Calculated properties

ordered Ga$_{0.5}$Al$_{0.5}$N in No. 26 by GW (G₀W₀@PBE) => calculated E$_g$ (direct) 4.360 eV
Ta$_2$NbCN$_2$ in No. 44, -1% (001) biaxial strain by PET-OMat-S (machine-learned potential) => mean atomic volume 12 A^3/atom
Cu$_2$GeO$_2$ in No. 15 by GGA-PBEsol => density ρ 6.257 g cm⁻³, mean nearest-neighbor separation 1.881 Å, length of lattice vector a 7.586 Å, unit cell dimension b 7.795 Å, c 5.391 Å, ∠(a, c) of the conventional cell 129.5 degrees
MnFePt2 in I-4m2 by GGA-PBEsol (remark: not the ground state) => formation energy -0.2 eV per atom
BaPbNb$_2$O$_6$ in No. 123 by r²SCAN => density of states within about 0.2 eV of the Fermi energy 0.290 states/eV per atom
ordered BiTe$_{0.5}$Se$_{0.5}$ in No. 156, (0001)-plane biaxial strain: +2.25%, cell clamped out of plane by LDA (remark: doubtful: the gap is so narrow that the bands may be crossed or inverted) => calculated E$_g$ 0.1 eV
ZrSi$_7$C$_8$ in No. 6 by PET-OMAD-S (machine-learned potential) (remark: without LO-TO splitting) => ω$_{max}$(Γ) 884 cm⁻¹
NiNbSi$_2$ in No. 47 by MACE-MPA-0 (machine-learned potential) (remark: doubtful: it relaxed to a cell whose proportions differ from the given one's by over 8%) => mean atomic volume 13 A^3/atom
monoclinic nickel diphosphide by GGA-PBEsol (remark: doubtful: the gap is so narrow that the bands may be inverted) => directional harmonic mean hole mass ⟨1/m$_h$*⟩⁻¹ 0.114 m0
NaAg$_2$NbTe$_4$ in No. 121 by GGA-PBEsol (remark: doubtful: the gap is so narrow that the bands may be crossed or inverted) => calculated E$_g$ (direct) 0.374 eV
magnesium selenide in No. 186 by HSE06@PBE => calculated E$_g$ (direct) 3.436 eV [observed: MgSe (zincblende, F-43m): band gap 4.0 eV]
tantalum disulfide, nanosheet, -2% in-plane biaxial strain by MS2 => E$_{vac}$ − E$_F$ 6.0 eV